Simulation summary

- bare (111)-oriented iridium surface, ordered monolayer of the carboxylic acid C12H25NO2 (R-COOH → RCOO* + ½ H2, R = 11-aminoundecyl), 4.49 molecules per nm², 2 per cell: rev-vdW-DF2 (remark: not checked against measurements) WF of the uncoated surface 5.78 eV
- bare (111)-oriented aluminum surface, ordered monolayer of the thiol C12H26S (R-SH → RS* + ½ H2, R = dodecyl), 4.84 molecules per nm², 1 per cell: r²SCAN+rVV10 on rev-vdW-DF2 geometries (remark: not checked against measurements) WF of the uncoated surface 4.21 eV